Simulation summary

ZnAl₄As₄Se in #160 by DFT-PBEsol -> hole mass (harmonic mean over directions) 0.283 m_e, shear modulus (Hill average) 37.25 GPa, Young's modulus (Hill average) 94.97 GPa, elastic constant C11 127.5 GPa, elastic constant C12 45.50 GPa
ordered In₀.₄Al₀.₆Sb in #119 by MGGAC -> hole mass (harmonic mean over directions) 0.233 m_e
CaGeSeO6 in P312 by MS0 (remark: doubtful) -> hole mass (harmonic mean over directions) 5.557 m_e
KIrS₂ in #166 by optB86b-vdW -> hole mass (harmonic mean over directions) 0.880 m_e
Cd₂HgZnS₄ in #121 by WC -> hole mass (harmonic mean over directions) 0.224 m_e
cesium calcium iodide in #167 by DFT-PBEsol (remark: doubtful) -> hole mass (harmonic mean over directions) 1.474 m_e
Cs₄ZnCdSb₂H₂ in #6 by DFT (LDA) (remark: doubtful) -> hole mass (harmonic mean over directions) 0.393 m_e
MgPb₃S₂Se₂ in #166 by MS1 -> hole mass (harmonic mean over directions) 0.204 m_e
ordered Cs₂Te₀.₅Se₂.₅ in #8 by DFT (r2SCAN) -> hole mass (harmonic mean over directions) 2.198 m_e, energy of mixing from Cs2Te3 and Cs2Se3 in the Cmc21 structure -26.52 meV/atom
Hf₃PtS₈ in #10 by DFT (r2SCAN) -> hole mass (harmonic mean over directions) 0.686 m_e
Ga₃Al₂PAs₄ in #8 by DFT-PBEsol -> hole mass (harmonic mean over directions) 0.180 m_e, shear modulus (Hill average) 43.19 GPa, Young's modulus (Hill average) 108.3 GPa, Poisson's ratio (Hill average) 0.254, Vickers hardness (empirical estimate) 6.522 GPa
LiCuAlGaSe4 in I-4 by DFT (r2SCAN) (remark: doubtful) -> hole mass (harmonic mean over directions) 0.623 m_e